| Compound | System | Functional | Remark | log10 of the uptake rate ratio of Mo(110) to SiO$_2$ at 150 °C | log10 of the uptake rate ratio of Mo(110) to SiO$_2$ at 250 °C |
|---|---|---|---|---|---|
| bare Mo(110) vs. a-SiO$_2$ (4.1 OH/nm²) | initial uptake of HfCl4 after the inhibitor (dimethylamino)trimethylsilane (100 Pa; a full layer wherever it stays), under 10 Pa of precursor | transition-state theory on r2SCAN+rVV10 (no better than guessing on published processes) | this method missed its lab check on sticking probabilities; first steps on ideal surfaces, not a film's selectivity; one patch of a glass that a learned potential made; the slab has a lower form; this approach missed its lab check on selectivity; uptake on Mo(110) is rough; uptake on SiO2 may be too high | 10.4 | 8.5 |